Computed values

According to hybrid DFT (HSE06), double perovskite Nd2CoMnO6 (remark: 4f levels left out) has a computed smallest direct band-gap energy E_g,dir of 3.32 eV.
At the r²SCAN+U level, Ge1 In2 Ni1 O6 [P1, #1] shows a computed band gap of 2.1 eV.
At the DFT (r2SCAN) level, N3 Nd1 Tl1 V1 [P4/nmm, #129] (no spin) shows a ΔE_f of -0.9 eV per atom.
At the DFT (r2SCAN) level, Si1 Ta7 [Cmcm, #63] shows a net magnetization of 0.0 μB/atom.
According to DFT (r2SCAN), B2 Co1 Mn1 [Pmma, #51] has a stabilisation energy of spiral magnetic order with respect to the lowest-energy collinear order of 0.0 meV per magnetic atom, a spin-spiral twist rate q of 0 ° per nm, an angle away from parallel or antiparallel alignment for the spiral's nearest rotating spins of 0.00 ° and a proportion of the spin-twist energy penalty cancelled by competing interactions of 20 %.
At the DFT (r2SCAN) level, a (01-15) slab of Cu1 La1 O6 Re2 [R32, #155] shows a WF of 4.2 eV.
At the r²SCAN+DMFT at 600 K with a fixed double counting, paramagnetic level, B4 Mn1 Zr1 [Pbam, #55] (double counting: fixed, bands: r2scan, kelvin: 600) shows a DMFT gap in the paramagnetic phase of 0.0 eV, a DMFT mass enhancement 1/Z of 1.28, a γ_DMFT per f.u. of 4.8 mJ/(mol K²), a long-lived local magnetic moment (DMFT) of 0.29 μ_B and a largest equal-time local moment ⟨m_z²⟩^(1/2) from dynamical mean-field theory (DMFT) of 1.83 μ_B.
According to r²SCAN+U, As1 Ni3 O8 V1 [C2/m, #12] has a ΔE_f of -1.7 eV per atom.
At the r²SCAN+U+rVV10 level, Mo2O2BrCl5 [Cm] shows a net magnetization of 0.0 μB/atom.
According to DFT (r2SCAN), B2 O6 Sr1 Zr1 [P63/m, #176] has a r2SCAN electronic dielectric constant of 3.20.
At the DFT (r2SCAN) level, Ge1 O2 Si2 [P1, #1] shows a ΔE_f of -1.7 eV per atom.
At the r²SCAN+rVV10 level, O1 Sn2 [P-1, #2] shows a crystal density of 5.91 g/cm³, an energy relative to the most stable decomposition products of 44 meV per atom, a cohesion energy of 4.19 eV per atom and a density of states at the Fermi level of 0.02 per eV per atom.
At the DFT (r2SCAN) level, Cu2Ga2O5 [P4/mmm] shows a net magnetization of 0.0 μB/atom.
According to r²SCAN+U, Ni1 O4 Re1 [I41md, #109] has a net magnetization of 0.2 μB/atom.
At the DFT (r2SCAN) level, Ir3 Si4 W1 [Cm, #8] shows a crystal density of 12.62 g/cm³, an energy relative to the most stable decomposition products of 84 meV per atom, a cohesion energy of 6.54 eV per atom and a density of states at the Fermi level of 0.39 per eV per atom.
At the DFT (r2SCAN) level, ordered ZnBeSe1.5S0.5 [C2, #5] shows a shear modulus G of 43 GPa and a modulus of elasticity of 109 GPa.
According to r²SCAN+rVV10, Co2 Ga2 Rh1 [I4/mmm, #139] has a volume of 12 A^3/atom.
At the DFT (r2SCAN) level, a (0001) slab of B1 Be2 F2 O3 Rb1 [R32, #155] shows a specific surface energy of 0.4 J/m2.
According to hybrid DFT (HSE06), Ge1 Re1 S3 [P21/c, #14] has a computed smallest direct band-gap energy E_g,dir of 1.09 eV and a computed E_g (with SOC) of 0.98 eV.
At the r²SCAN+rVV10 level, Cu2 Ni1 S6 W1 [P63/mmc, #194] (remark: the magnetic order is undecided) shows a net magnetization of 0.0 μB/atom.
According to DFT (r2SCAN), Li2AgF6 [P-1] has a shear modulus G of 10 GPa and a modulus of elasticity of 27 GPa.
At the BEEF-vdW level, Al1 Cu3 Te4 [I-42m, #121] shows a volume of 28 A^3/atom.
At the DFT (r2SCAN) level, CrSi3 [Pnma] shows a volume of 13 A^3/atom.
At the DFT (r2SCAN) level, Mg1 Sn2 Y3 [Pmmn, #59] shows a volume of 28 A^3/atom.